{"formula": "W₃MoSe₂Te₆", "sg": "Pm, no. 6", "case": "-1% (001) biaxial strain", "xc": "PBE+D3(BJ)", "density of states within about 0.4 eV of the Fermi level [states/eV per atom]": 0.283, "energy relative to the unstrained cell [meV/atom]": 2.540, "mean in-plane stress, positive in tension [GPa]": -1.717}
{"formula": "Ti3NbNi2Al6", "sg": "P2/m", "xc": "PBEsol", "density of states within about 0.4 eV of the Fermi level [states/eV per atom]": 0.599}
{"formula": "Na₉Ga₄", "sg": "Cmcm, no. 63", "case": "+1% (001) biaxial strain", "xc": "PBEsol", "remark": "doubtful", "density of states within about 0.4 eV of the Fermi level [states/eV per atom]": 0.414}
{"formula": "ScB12", "sg": "Fm-3m", "case": "-2.25% biaxial strain in the (110) plane, other dimensions held", "xc": "PBEsol", "density of states within about 0.4 eV of the Fermi level [states/eV per atom]": 0.077, "energy relative to the unstrained cell [meV/atom]": 16.58, "mean in-plane stress, positive in tension [GPa]": -14.55}
{"formula": "MoSTe", "sg": "P3m1, no. 156", "case": "+2.4% (0001) biaxial strain", "xc": "PBE+D3(BJ)", "density of states within about 0.4 eV of the Fermi level [states/eV per atom]": 0.115, "energy relative to the unstrained cell [meV/atom]": 14.20, "mean in-plane stress, positive in tension [GPa]": 4.629}
{"formula": "ZrMo₃Fe₃Ge₆", "sg": "Cmm2, no. 35", "case": "shear strain of +2.4% between the [010] and [100] directions", "xc": "PBE", "remark": "not the ground state", "density of states within about 0.4 eV of the Fermi level [states/eV per atom]": 0.632, "spin polarisation near the Fermi level [%]": -21.77, "largest spin moment on one atom [μB]": 2.235, "energy relative to the unstrained cell [meV/atom]": 2.610, "shear stress [GPa]": 2.229}
{"formula": "Fe₅B₂Ge", "sg": "I4/mcm, no. 140", "xc": "PBEsol", "density of states within about 0.4 eV of the Fermi level [states/eV per atom]": 0.886, "spin polarisation near the Fermi level [%]": -41.59, "largest spin moment on one atom [μB]": 2.174}
{"formula": "W2Re2SSe7", "sg": "Pm", "xc": "LDA", "density of states within about 0.4 eV of the Fermi level [states/eV per atom]": 0.379}
{"formula": "RuCo4Si10", "sg": "C2/m", "xc": "r2SCAN", "density of states within about 0.4 eV of the Fermi level [states/eV per atom]": 0.293}
{"formula": "Mg₁₀AlAs", "sg": "Amm2, no. 38", "xc": "PBE", "density of states within about 0.4 eV of the Fermi level [states/eV per atom]": 0.382}
{"formula": "Hf₃WSi₂", "sg": "C2, no. 5", "case": "in the Ta₃WSi₂ lattice", "xc": "PBE", "density of states within about 0.4 eV of the Fermi level [states/eV per atom]": 0.503}
{"formula": "NiCo₂CuAl₂", "sg": "P4̄m2, no. 115", "xc": "PBEsol", "density of states within about 0.4 eV of the Fermi level [states/eV per atom]": 1.062, "spin polarisation near the Fermi level [%]": -59.09, "largest spin moment on one atom [μB]": 1.550}
{"formula": "HfTaMoC₃", "sg": "P3m1, no. 156", "xc": "TPSS", "density of states within about 0.4 eV of the Fermi level [states/eV per atom]": 0.381}
{"formula": "Mo2Ga5", "sg": "P4/mbm", "case": "+3.6% shear strain between [100] and [001]", "xc": "PBEsol", "density of states within about 0.4 eV of the Fermi level [states/eV per atom]": 0.469, "energy relative to the unstrained cell [meV/atom]": 2.682, "shear stress [GPa]": 1.649}
{"formula": "Sn₂S₃Te", "sg": "P3m1, no. 156", "case": "-2.4% (0001) biaxial strain", "xc": "PBE+D3(BJ)", "density of states within about 0.4 eV of the Fermi level [states/eV per atom]": 0.307, "energy relative to the unstrained cell [meV/atom]": 10.53, "mean in-plane stress, positive in tension [GPa]": -2.807}
{"formula": "TaNbC₂", "sg": "P6̄, no. 174", "xc": "RPBE", "density of states within about 0.4 eV of the Fermi level [states/eV per atom]": 0.528}
{"formula": "Ti₂TaNbSi₈", "sg": "Cm, no. 8", "case": "under uniaxial strain of +1% in the [001] direction, other dimensions fixed", "xc": "optB88-vdW", "density of states within about 0.4 eV of the Fermi level [states/eV per atom]": 0.402}
{"formula": "Au₂In₆Sn", "sg": "P3̄m1, no. 164", "case": "+2.4% (0001) biaxial strain", "xc": "r2SCAN", "remark": "doubtful", "density of states within about 0.4 eV of the Fermi level [states/eV per atom]": 0.328, "energy relative to the unstrained cell [meV/atom]": 9.497}
{"formula": "Ir2NiRhAl8", "sg": "C222", "xc": "PBEsol", "density of states within about 0.4 eV of the Fermi level [states/eV per atom]": 0.427}
{"formula": "Ta₂WMoSe₈", "sg": "Pmm2, no. 25", "case": "biaxially strained by +3.6% in the (010) plane, cell otherwise fixed", "xc": "PBE+D3(BJ)", "remark": "doubtful", "density of states within about 0.4 eV of the Fermi level [states/eV per atom]": 0.465}
{"formula": "Hf₃Ni₂Si₃", "sg": "Cmcm, no. 63", "case": "+0.8% (010) biaxial strain", "xc": "PBEsol", "density of states within about 0.4 eV of the Fermi level [states/eV per atom]": 0.524, "energy relative to the unstrained cell [meV/atom]": 1.680, "mean in-plane stress, positive in tension [GPa]": 2.243}
{"formula": "Sn₃Si₃C₄Ge₂", "sg": "P3m1, no. 156", "xc": "PBEsol", "density of states within about 0.4 eV of the Fermi level [states/eV per atom]": 0.156}
{"formula": "TiMo₂SnSe₈", "sg": "C2/m, no. 12", "case": "-3% [001] uniaxial strain", "xc": "PBEsol", "density of states within about 0.4 eV of the Fermi level [states/eV per atom]": 0.499, "energy relative to the unstrained cell [meV/atom]": 3.151, "uniaxial stress, positive in tension [GPa]": -1.565}
{"formula": "Co₂Al₅", "sg": "P6₃/mmc, no. 194", "case": "+1.5% (0001) biaxial strain", "xc": "r2SCAN", "density of states within about 0.4 eV of the Fermi level [states/eV per atom]": 0.273, "energy relative to the unstrained cell [meV/atom]": 5.539, "mean in-plane stress, positive in tension [GPa]": 4.385}
{"formula": "Ge₃Sb₂Se₃Te₃", "sg": "C2/m, no. 12", "xc": "r2SCAN", "density of states within about 0.4 eV of the Fermi level [states/eV per atom]": 0.235}
{"formula": "VSn₃S₈", "sg": "P2/m, no. 10", "case": "+1.5% [100] uniaxial strain", "xc": "LDA", "density of states within about 0.4 eV of the Fermi level [states/eV per atom]": 0.356, "spin polarisation near the Fermi level [%]": 35.89, "largest spin moment on one atom [μB]": 0.701}
{"formula": "AuInCr₄Se₈", "sg": "F4̄3m, no. 216", "case": "in the AuInCr₄S₈ lattice", "xc": "r2SCAN", "density of states within about 0.4 eV of the Fermi level [states/eV per atom]": 0.057, "spin polarisation near the Fermi level [%]": 16.97, "largest spin moment on one atom [μB]": 2.685}
{"formula": "CoAgCu", "sg": "P3m1, no. 156", "case": "-3% (0001) biaxial strain", "xc": "PBEsol", "density of states within about 0.4 eV of the Fermi level [states/eV per atom]": 0.790, "largest spin moment on one atom [μB]": 1.721}
{"formula": "Ni₈GeSi₇", "sg": "Pm, no. 6", "xc": "LDA", "density of states within about 0.4 eV of the Fermi level [states/eV per atom]": 0.281}
{"formula": "NiAs-type chromium antimonide", "sg": "P6₃/mmc, no. 194", "case": "antiferromagnetic order between adjacent (0001) planes", "xc": "PBE", "remark": "doubtful", "density of states within about 0.4 eV of the Fermi level [states/eV per atom]": 0.361}
{"formula": "Zr2Al3C4", "sg": "P63/mmc", "xc": "vdW-DF-cx", "density of states within about 0.4 eV of the Fermi level [states/eV per atom]": 0.113}
{"formula": "Mo₃ReS₈", "sg": "P6̄m2, no. 187", "case": "-1.5% [11̄00] uniaxial strain", "xc": "LDA", "density of states within about 0.4 eV of the Fermi level [states/eV per atom]": 0.244}